Computed values

With r²SCAN+D3(BJ), we obtain for S incorporated on the Se sublattice (SSe) (site 2 of 10) in ordered W0.2Mo0.8Se2 in Cm (1 in 20) a lattice parameter a of 13.12 Å, a cell length b of 3.297 Å, a c of 14.82 Å, a ⟨d⟩ from the doped site to its 3 NNs of 2.403 Å and a change in average atomic volume of -0.558 %.

Calculations on Pb3CdSnS5 in Cm with r²SCAN yield a lattice parameter a of 7.148 Å, a cell length b of 4.127 Å and a c of 17.04 Å.

With HSE, we obtain for Zn8S5Te3 in P3m1 a lattice parameter a of 4.031 Å and a c of 26.39 Å.

With r²SCAN, we obtain for Ag incorporated on the Al sublattice (AgAl) in Nb2AlC MAX phase (1 in 8) a lattice parameter a of 3.111 Å, a c of 14.02 Å, a ⟨d⟩ from the doped site to its 12 NNs of 3.014 Å and a change in average atomic volume of 0.859 %.

With r²SCAN, we obtain for Cd incorporated on the Zn sublattice (CdZn) (next to 2 Ge and 1 Zn) in Ge1 La2 Zn3 in Pmm2 (1 in 12) a lattice parameter a of 4.232 Å, a cell length b of 4.367 Å, a c of 7.716 Å, a ⟨d⟩ from the doped site to its 3 NNs of 2.664 Å and a change in average atomic volume of 1.359 %.

Calculations on S incorporated on the N sublattice (SN) in As3 Ga6 N1 P2 in Pm (1 in 4) with r²SCAN yield a lattice parameter a of 6.666 Å, a cell length b of 3.874 Å, a c of 9.402 Å, a ⟨d⟩ from the doped site to its 4 NNs of 2.530 Å and a change in average atomic volume of 2.459 %.

Calculations on Cl incorporated on the C sublattice (ClC) (2-fold site) in C3 Mg2 in P21/c (1 in 18) with HSE yield a lattice parameter a of 5.314 Å, a cell length b of 6.486 Å, a c of 3.730 Å, a ⟨d⟩ from the doped site to its 2 NNs of 1.671 Å and a change in average atomic volume of 2.724 %.

With r²SCAN, we obtain for Si10 Ti1 W4 in I4/mmm a lattice parameter a of 3.204 Å and a c of 39.48 Å.

Calculations on Al2 Au1 Ba1 Ge1 in I4mm with r²SCAN yield a lattice parameter a of 4.443 Å and a c of 11.38 Å.

With r²SCAN, we obtain for Cu1 F3 Rb1 in Cmmm a lattice parameter a of 8.407 Å, a cell length b of 8.408 Å and a c of 3.951 Å.

Calculations on a (10-11) film of Ni2AuIn4 (about 7 Å thick (on the ordered crystal's own axes)) with GGA-PBEsol yield a lattice parameter a of 4.169 Å, a cell length b of 18.14 Å, a mean nearest-neighbor separation of 2.589 Å and a thickness between the outermost atoms of 5.701 Å.

With GGA-PBEsol, we obtain for Fe6 Ga1 Si1 in P4/mmm a lattice parameter a of 3.955 Å and a c of 5.609 Å.

With r²SCAN, we obtain for Ga4PAs2Sb in Amm2 a lattice parameter a of 4.054 Å, a cell length b of 8.118 Å and a c of 11.47 Å.

With r²SCAN+D3(BJ), we obtain for 2H-TaSe2 a lattice parameter a of 3.447 Å and a c of 12.98 Å. As measured, TaSe2 (P63/mmc) has a = 3.436 Å (2H (C27)).

Calculations on Sb substituting for Nb in monoclinic AlNbO4 in C2/m (1 in 6) with r²SCAN yield a lattice parameter a of 12.12 Å, a cell length b of 3.779 Å, a c of 6.462 Å, a ⟨d⟩ from the doped site to its 6 NNs of 1.990 Å and a change in average atomic volume of -0.023 %.

Calculations on Cd substituting for Zn in Y2ZnAl in Amm2 (1 in 6) with r²SCAN yield a lattice parameter a of 4.434 Å, a cell length b of 3.827 Å, a c of 11.51 Å, a ⟨d⟩ from the doped site to its 2 NNs of 2.814 Å and a change in average atomic volume of 1.159 %.

With r²SCAN, we obtain for Ta incorporated on the Zr sublattice (TaZr) (site 2 of 3) in As2 Sb2 Ti1 Zr3 in P3m1 (1 in 12) a lattice parameter a of 3.886 Å, a c of 13.08 Å, a ⟨d⟩ from the doped site to its 6 NNs of 2.761 Å and a change in average atomic volume of -0.876 %.

With r²SCAN, we obtain for vanadium incorporated on the Zr sublattice in C15 ZrMo2 in Fd-3m (1 in 8) a lattice parameter a of 7.562 Å, a ⟨d⟩ from the doped site to its 16 NNs of 3.146 Å and a change in average atomic volume of -1.425 %.

Calculations on As2 Hf3 Sb2 Zr1 in P3m1 with r²SCAN yield a lattice parameter a of 3.913 Å and a c of 13.18 Å.

Calculations on Sb incorporated on the Sn sublattice (SbSn) in Cd1 Mg3 O8 Sn2 in C2/m (1 in 4) with r²SCAN yield a lattice parameter a of 10.66 Å, a cell length b of 6.318 Å, a c of 6.201 Å, a ⟨d⟩ from the doped site to its 6 NNs of 2.101 Å and a change in average atomic volume of 1.267 %.

Calculations on Br5 Cl1 Cs2 Ir1 in I4mm with r²SCAN yield a lattice parameter a of 7.463 Å, a c of 10.91 Å, a crystallographic density Dx of 4.880 g/cm^3, a mean nearest-neighbor separation of 2.738 Å and an average distance from Cs to its 12 nearest neighbors of 3.780 Å.

Calculations on Fe4 Mn3 in I4/mmm with r²SCAN yield a lattice parameter a of 2.808 Å, a c of 20.15 Å, a crystallographic density Dx of 8.114 g/cm^3, a mean nearest-neighbor separation of 2.434 Å and a shortest interatomic distance d_min of 2.379 Å.

Calculations on Nb1 O10 V1 W2 in P4mm with r²SCAN yield a lattice parameter a of 6.846 Å and a c of 4.196 Å.

Calculations on Ga1 Pd4 Y5 in P4/mmm with r²SCAN yield a lattice parameter a of 3.514 Å and a c of 17.57 Å.

Calculations on Pb4Sn2S3Se3 in P1 with GGA-PBEsol yield a lattice parameter a of 4.197 Å, a cell length b of 7.289 Å and a c of 11.14 Å.

Calculations on C5 Hf2 Mo1 Ti2 in R-3m with r²SCAN yield a lattice parameter a of 3.151 Å and a c of 38.64 Å.

Calculations on Ni1 Si2 Zr1 in Cmcm with r²SCAN yield a lattice parameter a of 3.700 Å, a cell length b of 16.47 Å, a c of 3.815 Å, a crystallographic density Dx of 5.889 g/cm^3, a mean nearest-neighbor separation of 2.358 Å and a shortest interatomic distance d_min of 2.176 Å.

Calculations on Ga substituting for Hg (next to 1 Se and 3 Te) in Hg8SeTe7 in P-42m (6.25% Ga) with r²SCAN yield a lattice parameter a of 6.532 Å, a c of 12.98 Å, a ⟨d⟩ from the doped site to its 4 NNs of 2.640 Å and a change in average atomic volume of -0.298 %.

Calculations on Ba3 O7 Sc2 in I4/mmm with r²SCAN yield a lattice parameter a of 4.172 Å and a c of 21.67 Å.

Calculations on hexagonal Ti3Sn with r²SCAN yield a lattice parameter a of 5.889 Å and a c of 4.749 Å. Measurements on it find a = 5.92, c = 4.76 Å (D0_19).

With r²SCAN, we obtain for Bi incorporated on the Ti sublattice (BiTi) in Si2 Ti1 in P3212 (1 in 9) a lattice parameter a of 4.789 Å, a c of 6.673 Å, a ⟨d⟩ from the doped site to its 10 NNs of 2.922 Å and a change in average atomic volume of 5.207 %.

With r²SCAN, we obtain for In3 Sr2 in Fdd2 a lattice parameter a of 11.42 Å, a cell length b of 16.74 Å, a c of 6.701 Å, a crystallographic density Dx of 5.391 g/cm^3, a mean nearest-neighbor separation of 3.157 Å and a shortest interatomic distance d_min of 2.989 Å.